{"compound": "Sb2Te2S", "space_group": "R-3m", "method": "r²SCAN", "r2SCAN high-frequency relative permittivity": 23.48}